crystal	symmetry	method	mixing energy relative to In2Ga4Se3S3 and Al2Ga4Se3S3 in the Cm structure [meV per atom]
AlInGa4Se3S3	No. 8	PET-OMat-S+D3(BJ) (machine-learned potential)	2.744